Calculated properties

When interstitial H near the interface of SiO₂ with the ±c faces of 4H-SiC (1.5 Å into the amorphous SiO2 from interface 2, the C face, (000-1), of 4H-SiC against SiO2, bonded to 2 O at charge +1, bonded to 1 O at charge -1) is calculated with TASK (remark: one site in one model; includes a wider rearrangement of the stack; the H stays a proton, with its electrons on the stack's own atoms; not converged with the cell's size; its depth differs with its charge; the same calculation in HSE06 missed its lab check), the transition level above valence band of 4H-SiC (+1/-1) is 1.21 eV.